rhombohedral aluminium fluoride, Rh substituting for Al (Rh<sub>Al</sub>) by DD-RSH-CAM (remark: this charge state isn't settled) → closest rhodium–fluorine distance, charge state +4 1.78 Å, off-center distance of the Rh dopant, charge state +4 0.01 Å, closest rhodium–fluorine distance, charge state +2 1.77 Å, off-center distance of the Rh dopant, charge state +2 0.01 Å, closest rhodium–fluorine distance, charge state +1 1.85 Å, off-center distance of the Rh dopant, charge state +1 0.00 Å